Calculated properties

crystal  space group  case  method  result
monoclinic Co2Ni3Pd3  P2/m  -1% uniaxial strain along [010]  PBEsol+DMFT  largest lasting moment of a d shell in the paramagnet 1.544 μB; largest instantaneous moment of a d shell 1.877 μB; mass enhancement of the quasiparticles 3.392
hexagonal Mg6MnAs2  P-62m  +0.75% uniaxial strain along [0001]  PBEsol+DMFT  largest lasting moment of a d shell in the paramagnet 3.129 μB; largest instantaneous moment of a d shell 3.254 μB